Task: estimate the MACE-MPA-0 (machine-learned potential) result for Ca3BAsO3 in P6_3/mmc.
Answer: lowest zone-center optical phonon frequency (negative if imaginary) 68.87 1/cm

Task: estimate the GGA-PBEsol result for AgNaCl2 in R-3m.
Answer: lowest zone-center optical phonon frequency (negative if imaginary) 86.14 1/cm

Task: estimate the GGA-PBE result for MoTa2 in P-3m1 (on the lattice of NbTa2).
Answer: lowest zone-center optical phonon frequency (negative if imaginary) 112.7 1/cm

Q: What does PET-OMAD-S+D3(BJ) (machine-learned potential) give for γ-InSe in R3m?
A: The lowest zone-center optical phonon frequency (negative if imaginary) is 30.56 1/cm.

Q: What does PET-OMat-S (machine-learned potential) give for ScInN2 in Pmmn?
A: The lowest zone-center optical phonon frequency (negative if imaginary) is 109.0 1/cm.

Q: What does MACE-MPA-0 (machine-learned potential) give for GdHgTl in P6_3/mmc?
A: The lowest zone-center optical phonon frequency (negative if imaginary) is -40.87 1/cm.

Q: What does GFN1-xTB (tight binding) give for graphite (C) in P6_3/mmc (+2% equibiaxial strain in (0001))?
A: The lowest zone-center optical phonon frequency (negative if imaginary) is 10.02 1/cm.

Q: What does PET-MAD-S 1.6 (machine-learned potential) give for In4Al4P4Sb3As in R3m (-1% equibiaxial strain in (0001))?
A: The lowest zone-center optical phonon frequency (negative if imaginary) is 39.67 1/cm.

Q: What does PBE+D3 give for GaAl2Sb3 in P3m1?
A: The lowest zone-center optical phonon frequency (negative if imaginary) is 47.49 1/cm.

Task: estimate the GGA-PBE result for Ga2AlPAs2 in Pm.
Answer: lowest zone-center optical phonon frequency (negative if imaginary) 60.71 1/cm

Task: estimate the PET-MAD-S 1.6 (machine-learned potential) result for Cd2SeTe in P-4m2 (+3% equibiaxial strain in (001)).
Answer: lowest zone-center optical phonon frequency (negative if imaginary) 40.20 1/cm

Task: estimate the MACE-MPA-0 (machine-learned potential) result for WTiO4 in C2/m.
Answer: lowest zone-center optical phonon frequency (negative if imaginary) -133.3 1/cm

Q: What does rigid-ion Morse (force field) give for Sn2GeSiO8 in Cmm2?
A: The lowest zone-center optical phonon frequency (negative if imaginary) is 181.1 1/cm.

Task: estimate the RPBE result for D019 YAl3.
Answer: lowest zone-center optical phonon frequency (negative if imaginary) 120.5 1/cm

Q: What does SevenNet-0 (machine-learned potential) give for Nb2MnCoSb2 in R3m?
A: The lowest zone-center optical phonon frequency (negative if imaginary) is 86.82 1/cm.

Q: What does PBEsol+D3(BJ) give for beta-GaSe (+1.6% equibiaxial strain in (0001))?
A: The lowest zone-center optical phonon frequency (negative if imaginary) is 25.78 1/cm.